DFT results

Crystal  Space group  Theory  States at Fermi level with spin-orbit coupling [per eV per atom]
BiAlOsO6 (bismuth aluminum osmium oxide)  P312, no. 149  DFT (r2SCAN)  0.17
Lu-Mg-Au compound LuMgAu2  Fm-3m, no. 225  DFT (r2SCAN)  0.42